Calculated properties

CCHCHCCCHO adsorbed on Mo(111) by rev-vdW-DF2 → d(C_ads–Mo_surf), shortest 2.05 angstrom, d(O_ads–Mo_surf), shortest 2.13 angstrom, longest C-C bond length in the adsorbate 1.46 angstrom, adsorbate C–O bond length 1.42 angstrom